DFT results

freestanding HfO2 membrane with (-111) faces and 6 cation layers, derived from the monoclinic P21/c polymorph, with 2 H2O taken up on each face, doped with 1 Ti for Hf per 44 Å² cell, dopants in the second cation layer
functional: r2SCAN on r2SCAN+rVV10 geometries
remark: the same calculation in r2SCAN+rVV10 missed its lab check
Ti seg. energy vs. mid-film position (favorable when negative): -0.003 eV per Ti